Simulation summary

Ir1 Ni2 O5 (Pc, No. 7); r2SCAN+U; mean atomic volume 10.1 A^3/atom
O7 Os1 Sb2 (Cmmm, No. 65); r2SCAN+rVV10; mean atomic volume 13.4 A^3/atom
As4 Ba2 Fe3 K2 P4 Ru5 (Cmm2, No. 35); DFT (PBEsol); mean atomic volume 19.4 A^3/atom
Cd3 S2 Se1 (P3̄m1, No. 164); r2SCAN+rVV10; mean atomic volume 20.9 A^3/atom